DFT results

Q: What does r²SCAN ΔSCF on r²SCAN+rVV10 geometries give for a Ru atom (in O3Ru; bonded to 3 O, and to Ge of the surface) of reacted RuO4 (split into O2Ru (on Ge and Si), O (on Si) and O (on Ge and Si)) on Si0.5Ge0.5(100) surface with OH bound to the Si atom and H to the Ge atom of each dimer, on alternating sides of the row (surface coverage 0.82 nm⁻²) (remark: not checked against measurements; one random arrangement of the alloy; other products may be lower; less sure, as electrons probably drifted into a level that the hole pulls down; less sure for a transition metal in a compound)?
A: The core-level Ru 3d5/2 binding-energy shift (relative to Ru bonded to 4 O in gaseous RuO4) is -9.81 eV and the final-state (screening) part of the Ru 3d5/2 shift (relative to Ru bonded to 4 O in gaseous RuO4) is -3.33 eV.

Task: estimate the PBEsol ΔSCF on r²SCAN+rVV10 geometries result for a Ru atom (in a molecule with no bond to the surface; bonded to 10 C) of intact adsorbed (2,4-dimethylpentadienyl)(ethylcyclopentadienyl)ruthenium on β-Si3N4(0001) with 6.0 NH2 and 6.0 NH per nm² (coverage 0.67 per nm²) (remark: not checked against measurements; less sure for a transition metal in a compound).
Answer: core-level Ru 3d5/2 binding-energy shift (relative to Ru bonded to 10 C in gaseous Ru(EtCp)(dmpd)) -0.63 eV